Simulation summary

## amorphous SiO2 with 4.1 OH per nm², reaction O-H* + Ru(EtCp)2 → O-Ru(EtCp)* + EtCpH (Ru(EtCp)2 = bis(ethylcyclopentadienyl)ruthenium) at a full inhibitor layer of benzoic acid (bound by PhCOOH + OH* → C7H5O2* + H2O; 3.4 per nm²), less one molecule per cell,, 1.45 nm² cell, gas at 10 Pa
transition-state theory on ωB97M-V//r2SCAN+rVV10 results
remark: not checked against measurements; one patch of a glass that a learned potential made; the slab has a lower form; with estimated vibrations
activation energy of the reaction from the adsorbed state, from the local Arrhenius slope at 250 °C: 3.94 eV
log10(k/s⁻¹) from the adsorbed state at 250 °C: -26.9
common logarithm of the rate coefficient for the reverse process (per second) at 250 °C: 5.9
log10 of the reaction probability at 250 °C: -32.7

## bare TiN(100) slab, reaction [C6H6N]* + WOCl4 → Cl* + [C6H6N]WOCl3 at a full inhibitor layer of aniline (bound by aniline → C6H6N* + ½ H2; 4.5 per nm²), 1.78 nm² cell, gas at 10 Pa
transition-state theory on r2SCAN+rVV10 results
remark: not checked against measurements; from a constrained structure, not a true saddle; the adsorbed precursor is ionized, so this holds only at about one per cell; the top may be a constrained point on the way into the layer; with estimated vibrations
activation energy of the reaction from the adsorbed state, from the local Arrhenius slope at 400 °C: 1.51 eV
log10 of the frequency factor for reaction of the adsorbed molecule in s⁻¹ at 400 °C: 11.2
log10(k/s⁻¹) from the adsorbed state at 400 °C: -0.1

## bare Ru(0001) surface, reaction CCTBA → C12H9Co2O6* + H* (by C-H scission; CCTBA = dicobalt hexacarbonyl tert-butylacetylene) at a full inhibitor layer of aniline (bound by aniline → C6H6N* + ½ H2; 1.9 per nm²), less one molecule per cell,, 1.57 nm² cell, gas at 10 Pa
transition-state theory on optB88-vdW//r2SCAN+rVV10 results
remark: not checked against measurements; with estimated vibrations
activation energy of the reaction from the adsorbed state, from the local Arrhenius slope at 250 °C: 0.16 eV
log10(k/s⁻¹) from the adsorbed state at 250 °C: 11.6
common logarithm of the rate coefficient for the reverse process (per second) at 250 °C: 6.4
log10 of the reaction probability at 250 °C: 0.0

## bare W(110) surface, reaction HfCl4 → HfCl3* + Cl* at a full inhibitor layer of 1-octanethiol (bound by OctSH → C8H17S* + ½ H2; 6.1 per nm²), 1.48 nm² cell, gas at 10 Pa
transition-state theory on rev-vdW-DF2//r2SCAN+rVV10 results
remark: not checked against measurements; a higher saddle may lie on the way; an unconfirmed saddle; with estimated vibrations
activation energy of the reaction from the adsorbed state, from the local Arrhenius slope at 250 °C: 3.34 eV
log10(k/s⁻¹) from the adsorbed state at 250 °C: -20.9
common logarithm of the rate coefficient for the reverse process (per second) at 250 °C: 10.1
base-10 logarithm of the per-site forward rate in s⁻¹ at 250 °C, assuming no reverse reaction: -31.9

## clean (001) surface of C54-type TiSi2, reaction C4H9S* + H2 → BuSH + H* at a full inhibitor layer of butanethiol (bound by BuSH → C4H9S* + H*; 5.1 per nm²), 1.57 nm² cell, gas at 10 Pa
transition-state theory on r2SCAN+rVV10 results
remark: this method missed its lab check on layers' densities and losses; a higher saddle may lie on the way; the slab has a lower form
activation energy of the reaction from the adsorbed state, from the local Arrhenius slope at 250 °C: 0.71 eV
log10 of the frequency factor for reaction of the adsorbed molecule in s⁻¹ at 250 °C: 9.6
log10(k/s⁻¹) from the adsorbed state at 250 °C: 2.7
common logarithm of the rate coefficient for the reverse process (per second) at 250 °C: 10.0
log10 of the reaction probability at 250 °C: -14.3

## amorphous Si3N4 with 4.3 NH2 and 4.3 NH per nm², reaction [C8H17O3P]H* + MoO2Cl2 → [C8H17O3P]MoO2Cl* + HCl at a full inhibitor layer of octylphosphonic acid (bound by OctPO3H2 + NH2* → PC8H18O3* + NH3; 4.3 per nm²), less one molecule per cell,, 1.16 nm² cell, gas at 10 Pa
transition-state theory on optB88-vdW//r2SCAN+rVV10 results
remark: not checked against measurements; an unconfirmed saddle; its edge-sharing tetrahedra may be unusually reactive; one patch of a glass that a learned potential made; the reference layer relaxed to a lower form; the slab has a lower form; with estimated vibrations
activation energy of the reaction from the adsorbed state, from the local Arrhenius slope at 400 °C: 0.52 eV
log10(k/s⁻¹) from the adsorbed state at 400 °C: 7.8
log10 of the reaction probability at 400 °C: -4.8

## bare Mo(110) surface, reaction MoO2Cl2 → MoOCl2* + O* at a full inhibitor layer of (dimethylamino)dimethyl(octyl)silane (bound by SiMe2(nOct)(NMe2) → SiC12H28N* + ½ H2; 2.6 per nm²), 1.54 nm² cell, gas at 10 Pa
transition-state theory on rev-vdW-DF2//r2SCAN+rVV10 results
remark: not checked against measurements; from a constrained structure, not a true saddle; the adsorbed precursor is ionized, so this holds only at about one per cell; the top may be a constrained point on the way into the layer; with estimated vibrations
activation energy of the reaction from the adsorbed state, from the local Arrhenius slope at 400 °C: 0.84 eV
log10(k/s⁻¹) from the adsorbed state at 400 °C: 5.5

## amorphous HfO2 surface bearing 6.7 OH groups per nm², reaction O-H* + Hf(MeCp)2Me(OMe) → O-Hf(MeCp)2Me* + MeOH (Hf(MeCp)2Me(OMe) = methoxo(methyl)bis(methylcyclopentadienyl)hafnium) at a full inhibitor layer of ethanol (bound by EtOH + OH* → C2H5O* + H2O; 5.9 per nm²), 1.19 nm² cell, gas at 10 Pa
transition-state theory on HSE06-D3(BJ)//r2SCAN+rVV10 results
remark: not checked against measurements; a surface atom is drawn up, over an unknown barrier; an unconfirmed saddle; one patch of a glass that a learned potential made; with estimated vibrations
activation energy of the reaction from the adsorbed state, from the local Arrhenius slope at 250 °C: 2.99 eV
log10(k/s⁻¹) from the adsorbed state at 250 °C: -17.9
common logarithm of the rate coefficient for the reverse process (per second) at 250 °C: 4.3
log10 of the reaction probability at 250 °C: -29.0

## bare Cu(100) surface, reaction Ru(tmm)(CO)3 → Ru(tmm)(CO)2* + CO* (Ru(tmm)(CO)3 = tricarbonyl(trimethylenemethane)ruthenium) at a full inhibitor layer of (dimethylamino)trimethylsilane (bound by SiMe3(NMe2) → SiC5H14N* + ½ H2; 2.0 per nm²), less one molecule per cell,, 1.01 nm² cell, gas at 10 Pa
transition-state theory on optB88-vdW//r2SCAN+rVV10 results
remark: not checked against measurements; with estimated vibrations
activation energy of the reaction from the adsorbed state, from the local Arrhenius slope at 250 °C: 0.28 eV
log10(k/s⁻¹) from the adsorbed state at 250 °C: 10.4
common logarithm of the rate coefficient for the reverse process (per second) at 250 °C: 4.9
base-10 logarithm of the per-site forward rate in s⁻¹ at 250 °C, assuming no reverse reaction: 4.1

## bare Co(0001) surface, reaction Mo(NtBu)2(NMe2)2 → Mo(NtBu)(NMe2)2* + NtBu* (Mo(NtBu)2(NMe2)2 = bis(tert-butylimido)bis(dimethylamido)molybdenum), 1.47 nm² cell, gas at 10 Pa
transition-state theory on rev-vdW-DF2//r2SCAN+rVV10 results
remark: this method missed its lab check on sticking probabilities; a higher saddle may lie on the way
activation energy of the reaction from the adsorbed state, from the local Arrhenius slope at 250 °C: 0.07 eV
log10(k/s⁻¹) from the adsorbed state at 250 °C: 11.4
common logarithm of the rate coefficient for the reverse process (per second) at 250 °C: -0.4
log10 of the reaction probability at 250 °C: 0.0

## amorphous MoO3 with 4.1 OH/nm² (model of the native oxide on Mo), reaction O-H* + MoO2Cl2 → O-MoO2Cl* + HCl at a full inhibitor layer of bis(dimethylamino)dimethylsilane (bound by SiMe2(NMe2)2 + H* → SiC4H12N* + C2H7N; 2.0 per nm²), 1.46 nm² cell, gas at 10 Pa
transition-state theory on optB88-vdW//r2SCAN+rVV10 results
remark: not checked against measurements; from a constrained structure, not a true saddle; one patch of a glass that a learned potential made; with estimated vibrations
activation energy of the reaction from the adsorbed state, from the local Arrhenius slope at 400 °C: 0.69 eV
log10(k/s⁻¹) from the adsorbed state at 400 °C: 8.1
common logarithm of the rate coefficient for the reverse process (per second) at 400 °C: 10.2
log10 of the reaction probability at 400 °C: -4.6

## amorphous Al2O3 surface bearing 7.2 OH groups per nm², reaction C11H19O2* + H2 → Hthd + H* at a full inhibitor layer of 2,2,6,6-tetramethyl-3,5-heptanedione (enol) (bound by Hthd + OH* → C11H19O2* + H2O; 1.8 per nm²), 1.11 nm² cell, gas at 10 Pa
transition-state theory on ωB97M-V//r2SCAN+rVV10 results
remark: r2SCAN+rVV10 missed its lab check on layers' densities and losses; a higher saddle may lie on the way; crowded by its periodic images; one patch of a glass that a learned potential made; the slab has a lower form
activation energy of the reaction from the adsorbed state, from the local Arrhenius slope at 250 °C: 2.09 eV
log10(k/s⁻¹) from the adsorbed state at 250 °C: -9.2
common logarithm of the rate coefficient for the reverse process (per second) at 250 °C: 12.5
log10 of the reaction probability at 250 °C: -23.0

## Si-OH/Ge-H-terminated Si0.5Ge0.5(100), every dimer having OH on its Si and H on its Ge, on alternate sides of the row, reaction O-H* + Ru(EtCp)2 → O-Ru(EtCp)* + EtCpH (Ru(EtCp)2 = bis(ethylcyclopentadienyl)ruthenium) at a full inhibitor layer of (dimethylamino)trimethylsilane (bound by SiMe3(NMe2) + H* → SiC3H9* + C2H7N; 3.3 per nm²), less one molecule per cell,, 1.22 nm² cell, gas at 10 Pa
transition-state theory on HSE06-D3(BJ)//r2SCAN+rVV10 results
remark: not checked against measurements; one random arrangement of the alloy; with estimated vibrations
activation energy of the reaction from the adsorbed state, from the local Arrhenius slope at 250 °C: 2.55 eV
log10(k/s⁻¹) from the adsorbed state at 250 °C: -12.2
common logarithm of the rate coefficient for the reverse process (per second) at 250 °C: 12.4
log10 of the reaction probability at 250 °C: -22.0

## Si(100)-(2×1), with one H on each dimer atom, reaction Si-H* + Hf(OiPr)4 → Si-OiPr* + HfH(OiPr)3 (Hf(OiPr)4 = tetraisopropoxohafnium), 2.36 nm² cell, gas at 10 Pa
transition-state theory on HSE06-D3(BJ)//r2SCAN+rVV10 results
remark: r2SCAN+rVV10 missed its lab check on sticking probabilities
activation energy of the reaction from the adsorbed state, from the local Arrhenius slope at 250 °C: 1.00 eV
log10(k/s⁻¹) from the adsorbed state at 250 °C: 2.2
common logarithm of the rate coefficient for the reverse process (per second) at 250 °C: 6.0
log10 of the reaction probability at 250 °C: -9.1